Task: estimate the LDA on r2SCAN+rVV10 geometries result for a short-circuited Ru(0001)/ZrO₂(111)/Ru(0001) capacitor with a polar Pca2_1 film (6 cation planes thick, hcp Ru strained to fit the film, abrupt single-domain model, polarization counted from cubic fluorite, with 1/2 O removed and 1/2 N added for each outermost cation at its top interface, at the bottom electrode) (remark: the same calculation in r2SCAN+rVV10 missed its lab check; includes any change in the interface's bonding).
Answer: electron barrier with polarization pointing away from the electrode minus that with it pointing toward the electrode -0.24 eV